Compound & System & Theory & Remark & ΔE$_{a}$,app (covered − clean), with gas-phase reference states [eV] \\
\hline
reaction Ir(MeCp)(chd)* → Ir(MeCp)* + chd* on Ir(211) precovered with 1.6 (MeCp) per nm² & 1.82 nm² cell, chd: 1,3-cyclohexadiene & optB88-vdW//rev-vdW-DF2 & the same calculation in rev-vdW-DF2 missed its lab check on clean surfaces' barriers; the clean surface's value is doubtful & 2.48 \\
reaction Rh(acac)(cod)* → Rh(acac)* + cod* on Rh(111) precovered with 5.7 CO per nm² & 1.57 nm² cell, acac: acetylacetonate, cod: 1,5-cyclooctadiene & r2SCAN+rVV10//rev-vdW-DF2 & the same calculation in rev-vdW-DF2 missed its lab check on clean surfaces' barriers; the clean surface's value is doubtful; only an estimate, as no saddle converged; the slab's lower magnetic state isn't used; it binds differently on the clean surface & 0.76 \\
the reaction SiH2I2* → SiHI2* + H* on Si-terminated Mo3Si(110) precovered with 8.9 Si per nm² & 1.35 nm² cell & rev-vdW-DF2 & this method missed its lab check on clean surfaces' barriers; DFT didn't follow the whole path; it binds differently on the clean surface & 1.30 \\
the reaction Ni(CH2CHCH2)* → Ni* + CH2CHCH2* on Si-terminated NiSi2(111) precovered with 15.6 Ni per nm² & 1.15 nm² cell & rev-vdW-DF2 & this method missed its lab check on clean surfaces' barriers; the saddle has no imaginary mode on a rigid slab; DFT didn't follow the whole path; the clean surface's value is doubtful; it binds differently on the clean surface & 1.04 \\
reaction Al(CH3)2Cl* → Al(CH3)Cl* + CH3* on Al-terminated γ-TiAl(110) precovered with 8.8 CH3 per nm² & lateral cell area: 1.37 nm² & r2SCAN+rVV10//rev-vdW-DF2 & the same calculation in rev-vdW-DF2 missed its lab check on clean surfaces' barriers; the layer has a lower arrangement that the search missed; the barrier may be too high, as the path starts above the reactants' lowest state; the saddle has no imaginary mode on a rigid slab; the surface itself rearranges; counts from the reactant's rearranged layer; the top may be too high, as its layer is in a higher form than the reactant's; the search may have missed a lower arrangement of the layer; may include a further rebuilding of the surface; the layer is metastable; DFT didn't follow the whole path; the slab's lower magnetic state isn't used; it binds differently on the clean surface & 1.24 \\
dissociation of adsorbed CH$_{3}$CH(CH$_{3}$)OH to adsorbed CH$_{3}$CH(CH$_{2}$)OH and H on Mo(110) with 2.3 preadsorbed acetylacetonate ligands per nm² & 1.75 nm² cell, acac: acetylacetonate & RPBE//rev-vdW-DF2 & the layer has a lower arrangement that the search missed; the clean surface's cell may differ in width & 0.95 \\
CH$_{3}$OH* → CH$_{3}$O* + H* step on the (10-15) facet of Ru precovered with 1.2 DMBD per nm² & 1.69 nm² cell, dmbd: 2,3-dimethylbutadiene & rev-vdW-DF2 & this method missed its lab check on clean surfaces' barriers; the clean surface's cell may differ in width & 0.09 \\
SiH$_{2}$Cl$_{2}$* → SiHCl$_{2}$* + H* on W-precovered, Si-terminated tetragonal WSi$_{2}$(112) (18.5 W/nm²) & lateral cell area: 1.24 nm² & optB88-vdW//rev-vdW-DF2 & the same calculation in rev-vdW-DF2 missed its lab check on clean surfaces' barriers; the layer is metastable; only an estimate, as no saddle converged; a reactant or product has no intact minimum; it binds differently on the clean surface; further bonds break past the saddle & -3.52 \\
SiH$_{3}$Cl* → SiH$_{3}$* + Cl* on Br-precovered, Si-terminated NbSi$_{2}$(10-12) (6.5 Br/nm²) & lateral cell area: 1.53 nm² & rev-vdW-DF2 & this method missed its lab check on clean surfaces' barriers; the surface itself rearranges; only an estimate, as no saddle converged; it binds differently on the clean surface & 1.43 \\
the reaction Co(tmeda)Cl2* → CoCl2* + tmeda* on Si-terminated CoSi2(111) precovered with 8.1 H per nm² & 1.49 nm² cell, tmeda: tetramethylethylenediamine & optB88-vdW//rev-vdW-DF2 & the same calculation in rev-vdW-DF2 missed its lab check on clean surfaces' barriers; the layer has a lower arrangement that the search missed; the clean surface was searched harder than the layer; the clean surface's value is doubtful & -0.30 \\
reaction Sc(acac)3* → Sc(CH3C(O)CHC(CH2)O)(acac)2* + H* on Al/Sc-terminated Al3Sc(111) precovered with 4.9 CH3 per nm² & 2.03 nm² cell, acac: acetylacetonate & RPBE//rev-vdW-DF2 & it binds differently on the clean surface & 2.18 \\
Si$_{3}$H$_{8}$* → SiH$_{3}$SiHSiH$_{3}$* + H* on Si-terminated C54-TiSi$_{2}$(111) with 8.8 Br/nm² preadsorbed & lateral cell area: 1.36 nm² & rev-vdW-DF2 & this method missed its lab check on clean surfaces' barriers; the layer has a lower arrangement that the search missed; the surface itself rearranges; counts from the reactant's rearranged layer; the top may be too high, as its layer is in a higher form than the reactant's; the search may have missed a lower arrangement of the layer; may include a further rebuilding of the surface; the layer is metastable; it binds differently on the clean surface; the clean surface's value is doubtful & 2.40 \\
the reaction Ni(EtCp)2* → Ni(EtCp)* + (EtCp)* on Al/Ni-terminated NiAl(110) precovered with 11.0 H per nm² & 1.64 nm² cell & rev-vdW-DF2 & this method missed its lab check on clean surfaces' barriers; the clean surface's value is doubtful & 0.01 \\
the reaction Si3H8* → SiH3SiH2SiH2* + H* on Ru/Si-terminated CsCl-type RuSi(110) precovered with 14.4 Si per nm² & 0.97 nm² cell & rev-vdW-DF2 & this method missed its lab check on clean surfaces' barriers; the clean surface was searched harder than the layer; it binds differently on the clean surface & 3.30 \\
the reaction SiH2I2* → SiH2I* + I* on Co/Si-terminated CoSi(100) precovered with 4.3 PF3 per nm² & 1.17 nm² cell & rev-vdW-DF2 & this method missed its lab check on clean surfaces' barriers; only an estimate, as no saddle converged; it binds differently on the clean surface & 2.73 \\
the reaction Si2Cl6* → SiCl2SiCl3* + Cl* on Si-terminated tetragonal MoSi2(112) precovered with 1.8 C6H6 per nm² & 1.65 nm² cell & optB88-vdW//rev-vdW-DF2 & the same calculation in rev-vdW-DF2 missed its lab check on clean surfaces' barriers; the clean surface's cell may differ in width; the clean surface's value is doubtful; it binds differently on the clean surface & 0.10 \\
reaction Ni(dmap)2* → Ni(CH3N(CH3)CH2C(CH3)O)(dmap)* + H* on Ni/Si-terminated NiSi(111) precovered with 2.6 Si per nm² & 1.54 nm² cell, dmap: 1-dimethylamino-2-propoxide & optB88-vdW//rev-vdW-DF2 & the same calculation in rev-vdW-DF2 missed its lab check on clean surfaces' barriers; the barrier may be too high, as the path starts above the reactants' lowest state; the clean surface was searched harder than the layer; it binds differently on the clean surface & 1.90 \\
the reaction Cu(hfac)(cod)* → Cu(hfac)* + cod* on Al-terminated θ-CuAl2(001) precovered with 1.6 hfac per nm² & 1.83 nm² cell, cod: 1,5-cyclooctadiene, hfac: hexafluoroacetylacetonate & optB88-vdW//rev-vdW-DF2 & the same calculation in rev-vdW-DF2 missed its lab check on clean surfaces' barriers; the barrier may be far too high, as the path may not begin at the reactant's lowest pose; the surface itself rearranges; the layer rearranges into a higher form than its reference, and a lower one may exist; it binds differently on the clean surface; further bonds break past the saddle & 0.92 \\